When a 2D form of scandium(III) bromide (ScBr3) (#148) (4 layers) is calculated with rVV10, the CBM depth below vacuum is 4.42 eV.